1. (V_O + 2H) defect near the interface of orthorhombic Hf0.5Zr0.5O2(100) on an amorphous SiO2 layer, located 3.0 Å inside the orthorhombic Hf0.5Zr0.5O2 layer from interface 1: HISS (remark: one site in one model; the passivant doesn't stay bonded at the defect; a nearby site is lower; a lower state of another sort isn't counted; its depth differs with its charge; the same calculation in HSE06 missed its lab check) defect charge transition energy (+4/+2) above the valence band edge of orthorhombic Hf0.5Zr0.5O2 3.43 eV
2. O vacancy with 2 N in place of 2 O beside it near the interface of orthorhombic Hf0.5Zr0.5O2(100) on amorphous Al2O3, depth in a-Al2O3 = 0.0 Å, relative to interface 1: HISS (remark: one site in one model; a metastable level in HSE06; involves a charge at which two N have bonded as N2 or its anion; includes a wider rearrangement of the stack; the same calculation in HSE06 missed its lab check) defect charge transition energy (+5/+4) above the valence band edge of orthorhombic Hf0.5Zr0.5O2 2.57 eV, defect charge transition energy (+4/+3) above the valence band edge of orthorhombic Hf0.5Zr0.5O2 3.30 eV, defect charge transition energy (+3/+2) above the valence band edge of orthorhombic Hf0.5Zr0.5O2 2.51 eV, defect charge transition energy (+2/+1) above the valence band edge of orthorhombic Hf0.5Zr0.5O2 4.91 eV